DFT (r2SCAN) gives HfPtZn2 [No. 216] a lowest optical phonon at the zone centre (negative if imaginary) of 109.0 cm⁻¹.
DFT (PBEsol) predicts that Al6P5As [No. 115] (+0.8% uniaxial strain parallel to [001]) (remark: without LO-TO splitting) has a highest zone-center phonon frequency of 472 cm-1.
DFT-LDA gives Mg2Ta2O7 [No. 227] a hole mass (harmonic mean over directions) of 1.295 m_e.
PET-OMat-S (machine-learned potential) predicts that OsPdBi [No. 216] has a bulk modulus of 131 GPa.
hybrid DFT (HSE06) predicts that NbW2Ir3 [P4/mmm] (remark: doubtful: it includes the strain energy of another functional's geometry) has a formation energy of -0.44 eV/atom.
vdW-DF-cx predicts that Sr2TlInBr2Cl4 [P1] (remark: doubtful: it relaxed to a cell whose proportions differ from the given one's by over 8%) has a hole mass (harmonic mean over directions) of 2.286 m_e and an energy of mixing from Sr2TlInBr6 and Sr2TlInCl6 in the R3 structure of -1.452 meV/atom.
r2SCAN+rVV10 predicts that Cd3MgSe4 [R3m] has a formation energy of -0.90 eV/atom.
DFT (PBEsol) gives Y2Zn2AsSbO2 [No. 99] (remark: without LO-TO splitting) a highest zone-center phonon frequency of 482 cm-1.
DFT (PBEsol) predicts that RbGaH4 [No. 216] has a lowest optical phonon at the zone centre (negative if imaginary) of 81.39 cm⁻¹, a mean electronic relative permittivity of 2.841, a long-wavelength refractive index (mean over directions) of 1.685 and a birefringence (extraordinary less ordinary index) of 0.000.
SevenNet-l3i5 (machine-learned potential) gives Co2Al3 [P-3m1] a volume of 13.7 Å³/atom.
DFT (PBEsol) predicts that TiVMoCu [No. 216] (remark: without LO-TO splitting) has a highest zone-center phonon frequency of 256 cm-1.
PBEsol+DMFT gives MnAl2Te4 [I-42m] (+1.12% shear strain between [001] and [110]) a largest lasting moment of a d shell in the paramagnet of 4.812 μB and a largest instantaneous moment of a d shell of 4.833 μB.
hybrid DFT (HSE06) predicts that NbAsS [No. 71] (-1.5% uniaxial strain parallel to [001]) has a density of states within about 0.2 eV of the Fermi level of 0.307 states/eV per atom, an energy relative to the unstrained cell of -8.182 meV/atom and a uniaxial stress, positive in tension of 0.282 GPa.
PET-MAD-S 1.6 (machine-learned potential) predicts that CaCd2PdPt [No. 63] has a shear modulus (Hill average) of 21.50 GPa, a Young's modulus (Hill average) of 59.42 GPa, a Poisson's ratio (Hill average) of 0.382, a longitudinal speed of sound in a polycrystal of 3.587 km/s, a transverse speed of sound in a polycrystal of 1.566 km/s and an elastic Debye temperature of 189.5 K.
DFT (PBEsol) gives TiAuB [No. 164] a formation energy of -0.70 eV/atom.
DFT (r2SCAN) predicts that ScHfAuZn [No. 99] has a volume of 18.7 Å³/atom.